Cd2Sn2AsBiSb2 (C2, no. 5) / PET-MAD-S 1.6 (machine-learned potential) / isotropic shear modulus μ (Hill approximation) 18.41 GPa / Hill-averaged Young's modulus 48.24 GPa / Poisson's ratio (Voigt–Reuss–Hill average) 0.310 / longitudinal wave velocity of the polycrystalline aggregate 3.319 km s⁻¹ / S-wave velocity of the polycrystalline material 1.742 km s⁻¹ / Debye temperature Θ_D from the average sound velocity 179.3 K
MoPt2 (I4/mmm, no. 139) / HSE06 (remark: doubtful: it includes the strain energy of another functional's geometry) / formation enthalpy -0.26 eV atom⁻¹
NaCaLaF6 (P3), -3% biaxial strain in the (0001) plane / DD-RSH-CAM / calculated direct gap E_g,dir 13.75 eV
Ta2CoAl3 (R-3m, no. 166), at 10 GPa / MACE-MPA-0 (machine-learned potential) / V/N 14.1 Å³ per atom
Ta3GeC (Cmcm, no. 63) / PET-OMAD-S (machine-learned potential) / V/N 14.4 Å³ per atom
SrLaAuSTe2 (Cmcm, no. 63), +1.6% isotropic strain within the (001) plane / PBEsol / E_strained − E_unstrained 4.131 meV atom⁻¹ / direction-averaged in-plane stress σ_ip (positive for tension) 1.439 GPa
Nb4VCrC2N4 (Cm, no. 8), +1.5% isotropic strain within the (100) plane / AM05 / mean density of states in a window of roughly ±0.4 eV centred on E_F 0.416 states/eV per atom
B5PAsSb3 (R3m, no. 160) / HSE06 / calculated direct gap E_g,dir 1.784 eV
ZnAsS3 (C2/m, no. 12), +0.5% isotropic strain within the (001) plane / rVV10 / E_strained − E_unstrained 0.436 meV atom⁻¹ / direction-averaged in-plane stress σ_ip (positive for tension) 0.640 GPa
B2 RuAl (Pm-3m), -4.5% uniaxial strain along [111], other dimensions held / rev-vdW-DF2 / mean density of states in a window of roughly ±0.2 eV centred on E_F 0.740 states/eV per atom / mean Fermi speed 5.844 10⁵ m/s / E_strained − E_unstrained 36.75 meV atom⁻¹ / stress along the uniaxial loading direction (positive for tension) -20.89 GPa
Ba2HfO4 (Pbam) / HSE06 / calculated direct gap E_g,dir 4.492 eV
LuScV2O8 (I-4, no. 82) / HSE06 / calculated bandgap 4.17 eV
Sc2TiC2 (C2/c, no. 15) / HSE06 / mean density of states in a window of roughly ±0.2 eV centred on E_F 0.199 states/eV per atom
Re4S3Se5 (P3m1, no. 156) / SCAN+rVV10 / formation enthalpy -0.14 eV atom⁻¹
Y2NiZn (P4/mmm, no. 123), fixed Y2AuZn cell / optB86b-vdW / mean density of states in a window of roughly ±0.2 eV centred on E_F 0.661 states/eV per atom / mean Fermi speed 4.527 10⁵ m/s
NiCo2Sn2 (P-6m2, no. 187) / MS2 (remark: not the ground state) / net magnetization 0.54 Bohr magnetons per atom